Compound	Space group	Method	Net moment [μB per atom]
Hf2Mn4Al3C3	C2/c	DFT (r2SCAN)	0.00
MnAsTe	P21/c	DFT (r2SCAN)	1.33
TlNpMoO6	P-31c	r2SCAN+U	0.22
Ba3Pd2ScO9	P-3m1	DFT (r2SCAN)	0.07
RhPd3	I4/mmm	DFT (r2SCAN)	0.65
SrVRh2	P4/mmm	DFT (r2SCAN)	0.18
Ce6NbO12	R-3	r2SCAN+U	0.26
NiCu2Au8	C2/m	DFT (r2SCAN)	0.00
Ba3LuIr2O9	P63/mmc	DFT (r2SCAN)	0.06
Ti2CoRh	Fm-3m	DFT (r2SCAN)	0.41
K2CaMnCl6	R-3	r2SCAN+U+rVV10	0.00
Fr2OsO3	P6_3/mmc	r2SCAN+rVV10	0.00
Ba2NiPt4Ge3	P-4m2	DFT (r2SCAN)	0.00
RbCuCl3	Pbcn	r2SCAN+U+rVV10	0.00
poitevinite (CuSO4·H2O)	-	r2SCAN+U+rVV10	0.00
EuInGe2O7	C2	DFT (r2SCAN)	0.55